First-principles data

1. ZrRuAuZn (Pmmm): SG4 atomic volume 16 A^3/atom
2. AgRhSe2 (R-3m): LDA atomic volume 18 A^3/atom
3. ordered Mg0.75Zn0.25O (P-43m): PBEsol atomic volume 12 A^3/atom
4. RbAgS (P63/mmc): r²SCAN atomic volume 27 A^3/atom